First-principles data

## monoclinic HfO2 in P21/c, S on O's site next to interstitial Cu, charge +2, spin 1/2, on the O site with 3 Hf at a mean 2.08 Å, about C1 symmetry, nucleus: O with 1 Cu at 1.91 Å and 3 Hf at 2.16 to 2.20 Å, 1.91 Å from the atom with the most spin
HSE06 results
¹⁷O A-tensor eigenvalue of smallest magnitude: -28.4 MHz
intermediate-magnitude principal value of the ¹⁷O hyperfine tensor: -28.7 MHz
¹⁷O HFC principal value A_ii (greatest in magnitude): -85.6 MHz
core-polarization contribution to the ¹⁷O isotropic hyperfine coupling constant: 15.4 MHz